First-principles data

1. pyrochlore Y2V2O7, at 4.5 GPa: r2SCAN meta-GGA calculated energy band gap 0.00 eV